Computed values

LDA run on wolframite-type InVO4, at 3 GPa finished: calculated lowest direct bandgap = 1.639 eV
r2SCANh run on MgZrIrIn (F-43m), +3% biaxial strain in the (001) plane, other dimensions held finished: calculated lowest direct bandgap = 1.835 eV, E_strain = 27.41 meV/atom, mean in-plane stress σ∥ (positive = tensile) = 7.927 GPa
AK13 run on MgZn2In2Se6 (P1), -1% biaxial strain in the (100) plane finished: calculated lowest direct bandgap = 2.124 eV
HISS run on ThCdNAs (R-3m) finished: calculated lowest direct bandgap = 1.600 eV